Calculated properties

Formula & Symmetry & Method & Result \\
\hline
Nb$_{2}$O$_{3}$F$_{3}$ & P-3m1 & r2SCAN+rVV10 & magnetic moment per atom 0.08 Bohr magnetons per atom \\
HoCoNi2B2 & Cmmm & DFT (r2SCAN) & heat of formation -0.49 eV atom⁻¹ \\